Computed values

When Pd4ZrSc2Ge4 [Immm] is calculated with r2SCAN meta-GGA, the CIE L* is 76, the CIE 1976 a* coordinate is 0.00, the CIE 1976 b* coordinate is 1 and the chroma in the CIE L*a*b* colour space is 1.
When HfTi2Ru [P4/mmm] is calculated with r2SCAN meta-GGA, the CIE L* is 79, the CIE 1976 a* coordinate is 1, the CIE 1976 b* coordinate is -1 and the chroma in the CIE L*a*b* colour space is 2.
When AgPd5Sc6 [Immm] is calculated with r2SCAN meta-GGA, the CIE L* is 70, the CIE 1976 a* coordinate is 12, the CIE 1976 b* coordinate is 26 and the chroma in the CIE L*a*b* colour space is 29.
We ran r2SCAN meta-GGA on Al9Ir2Ca [I41/amd] and found that its CIE L* is 81, its CIE 1976 a* coordinate is -2, its CIE 1976 b* coordinate is 2 and its chroma in the CIE L*a*b* colour space is 3.
We ran r2SCAN meta-GGA on Hf4C2SbP [P-6m2] and found that its CIE L* is 77, its CIE 1976 a* coordinate is 3, its CIE 1976 b* coordinate is 7 and its chroma in the CIE L*a*b* colour space is 8.
When Heusler VFe2Si is calculated with r2SCAN meta-GGA, the CIE L* is 80, the CIE 1976 a* coordinate is 0.00, the CIE 1976 b* coordinate is -4 and the chroma in the CIE L*a*b* colour space is 4.
When NbPd6Ga [P4/mmm] is calculated with r2SCAN meta-GGA, the CIE L* is 84, the CIE 1976 a* coordinate is -5, the CIE 1976 b* coordinate is 0.00 and the chroma in the CIE L*a*b* colour space is 5.
When Zr4IrAu [P4/mmm] is calculated with r2SCAN meta-GGA, the CIE L* is 81, the CIE 1976 a* coordinate is -1, the CIE 1976 b* coordinate is 1 and the chroma in the CIE L*a*b* colour space is 1.
When Y6SnGe2Se3 [C2/m] is calculated with r2SCAN+rVV10, the CIE L* is 66, the CIE 1976 a* coordinate is -1, the CIE 1976 b* coordinate is 1 and the chroma in the CIE L*a*b* colour space is 2.
When Al4Ir5Ti [P4/mmm] is calculated with r2SCAN meta-GGA, the CIE L* is 72, the CIE 1976 a* coordinate is 3, the CIE 1976 b* coordinate is -1 and the chroma in the CIE L*a*b* colour space is 4.
When In2Pd2Ti3 [R-3m] is calculated with r2SCAN meta-GGA, the CIE L* is 76, the CIE 1976 a* coordinate is 2, the CIE 1976 b* coordinate is 3 and the chroma in the CIE L*a*b* colour space is 4.
When Ga8Pd3Ba3 [Immm] is calculated with r2SCAN meta-GGA, the CIE L* is 80, the CIE 1976 a* coordinate is 0.00, the CIE 1976 b* coordinate is 4 and the chroma in the CIE L*a*b* colour space is 4.
When Ti3CO2 [Fddd] is calculated with r2SCAN meta-GGA, the CIE L* is 86, the CIE 1976 a* coordinate is -1, the CIE 1976 b* coordinate is 9 and the chroma in the CIE L*a*b* colour space is 9.
When ZnMn4Nb [F-43m] is calculated with r2SCAN meta-GGA, the CIE L* is 83, the CIE 1976 a* coordinate is 1, the CIE 1976 b* coordinate is 4 and the chroma in the CIE L*a*b* colour space is 4.
We ran r2SCAN meta-GGA on Ti6Co2Ir [Immm] and found that its CIE L* is 81, its CIE 1976 a* coordinate is 0.00, its CIE 1976 b* coordinate is 2 and its chroma in the CIE L*a*b* colour space is 2.
When ScIr3 [I4/mmm] is calculated with r2SCAN meta-GGA, the CIE L* is 82, the CIE 1976 a* coordinate is 1, the CIE 1976 b* coordinate is 3 and the chroma in the CIE L*a*b* colour space is 4.
When CoFe4Si [P4/mmm] is calculated with r2SCAN meta-GGA, the CIE L* is 81, the CIE 1976 a* coordinate is -1, the CIE 1976 b* coordinate is 8 and the chroma in the CIE L*a*b* colour space is 8.
When Al4Mg3 [R-3m] is calculated with r2SCAN meta-GGA, the CIE L* is 94, the CIE 1976 a* coordinate is 0.00, the CIE 1976 b* coordinate is -1 and the chroma in the CIE L*a*b* colour space is 1.
When Sc2CrAuC [P4/mmm] is calculated with r2SCAN meta-GGA, the CIE L* is 71, the CIE 1976 a* coordinate is -1, the CIE 1976 b* coordinate is 3 and the chroma in the CIE L*a*b* colour space is 4.
When La5Mg2Ru3 [I213] is calculated with r2SCAN meta-GGA, the CIE L* is 80, the CIE 1976 a* coordinate is 0.00, the CIE 1976 b* coordinate is -1 and the chroma in the CIE L*a*b* colour space is 1.
When Sc4Zn2GaAl [R-3m] is calculated with r2SCAN meta-GGA, the CIE L* is 79, the CIE 1976 a* coordinate is 2, the CIE 1976 b* coordinate is 4 and the chroma in the CIE L*a*b* colour space is 4.
When IrSrBaGe [R3m] is calculated with r2SCAN+rVV10, the CIE L* is 72, the CIE 1976 a* coordinate is -3, the CIE 1976 b* coordinate is -1 and the chroma in the CIE L*a*b* colour space is 3.
When AlGa2La [Cmcm] is calculated with r2SCAN meta-GGA, the CIE L* is 84, the CIE 1976 a* coordinate is 1, the CIE 1976 b* coordinate is 4 and the chroma in the CIE L*a*b* colour space is 4.
We ran r2SCAN meta-GGA on Ta3Zn2N [P4132] and found that its CIE L* is 79, its CIE 1976 a* coordinate is -1, its CIE 1976 b* coordinate is 5 and its chroma in the CIE L*a*b* colour space is 5.
When Mo2WNbB4 [Amm2] is calculated with r2SCAN meta-GGA, the CIE L* is 78, the CIE 1976 a* coordinate is 1, the CIE 1976 b* coordinate is 2 and the chroma in the CIE L*a*b* colour space is 3.
When Zn3Fe [P63/mmc] is calculated with r2SCAN meta-GGA, the CIE L* is 79, the CIE 1976 a* coordinate is 0.00, the CIE 1976 b* coordinate is 4 and the chroma in the CIE L*a*b* colour space is 4.
When La8RuCu2 [C2/m] is calculated with r2SCAN meta-GGA, the CIE L* is 83, the CIE 1976 a* coordinate is -1, the CIE 1976 b* coordinate is 4 and the chroma in the CIE L*a*b* colour space is 4.
When Al3AgLa2 [P63/mmc] is calculated with r2SCAN meta-GGA, the CIE L* is 83, the CIE 1976 a* coordinate is -3, the CIE 1976 b* coordinate is 2 and the chroma in the CIE L*a*b* colour space is 3.
When GaAg5Te6 [C2/m] is calculated with r2SCAN+rVV10, the CIE L* is 69, the CIE 1976 a* coordinate is 4, the CIE 1976 b* coordinate is 7 and the chroma in the CIE L*a*b* colour space is 8.
When Fe7SnN2 [P4/mmm] is calculated with r2SCAN meta-GGA, the CIE L* is 80, the CIE 1976 a* coordinate is -3, the CIE 1976 b* coordinate is 3 and the chroma in the CIE L*a*b* colour space is 4.
We ran r2SCAN meta-GGA on In4Ti8BN3 [P-3m1] and found that its CIE L* is 77, its CIE 1976 a* coordinate is -1, its CIE 1976 b* coordinate is 2 and its chroma in the CIE L*a*b* colour space is 2.
When PtIr2Rh2 [P-3m1] is calculated with r2SCAN meta-GGA, the CIE L* is 90, the CIE 1976 a* coordinate is 0.00, the CIE 1976 b* coordinate is 4 and the chroma in the CIE L*a*b* colour space is 4.